Computed values

Na3Cr2PaSe6 [No. 12]
functional: r2SCAN
product of resistivity and electron mean free path along the least favourable axis: 699 ×10⁻¹⁶ Ω m²
current spin polarisation P: 100 %

Ca6Pd2Sn [No. 71]
functional: r2SCAN
product of resistivity and electron mean free path along the least favourable axis: 64.4 ×10⁻¹⁶ Ω m²

La2MgCu4Si3 [No. 115]
functional: r2SCAN
product of resistivity and electron mean free path along the least favourable axis: 24.8 ×10⁻¹⁶ Ω m²

La2RhIr3Si4 [No. 115]
functional: r2SCAN
product of resistivity and electron mean free path along the least favourable axis: 36.3 ×10⁻¹⁶ Ω m²